Crystal	System	Theory	Remark	Vertical level above valence band of β-Ga2O3 (charge +1 to 0) [eV]	Relaxation energy after the vertical transition (charge +1 to 0) [eV]	Vertical level above valence band of β-Ga2O3 (charge 0 to +1) [eV]	Relaxation energy after the vertical transition (charge 0 to +1) [eV]	Mass-weighted displacement ΔQ between the charge states (+1/0) [amu^½ Å]
oxygen vacancy (V_O) in the vicinity of the β-Ga2O3(-201)/amorphous SiO2 interface	0.9 Å into the β-Ga2O3 layer from interface 2, site with 3 gallium neighbours	DFT-HSE06	one site in one model; a metastable level; this method missed its lab check; includes rebonding	3.59	1.68	0.64	1.27	5.3